Computed values

Calculations on a Ni₄Co₂La₃(010) slab (space group C2/m, monoclinic) (5.9 Å film) with HSE06 yield a theoretical band gap of 0.00 eV. With PBEsol, we obtain for a SnSr₂S₃(001) slab (space group C2/c, monoclinic) (15.9 Å film) an ionization potential of 3.59 eV. Calculations on Ni₅PdFe₆ (space group Cmmm, orthorhombic) with MACE-MPA-0 (machine-learned potential) (remark: without LO-TO splitting) yield a highest zone-center phonon of 244 cm-1. Calculations on CuYP (space group I4₁md, tetragonal) with PBEsol yield a lowest optical phonon at the zone centre (negative if imaginary) of 115.7 cm⁻¹.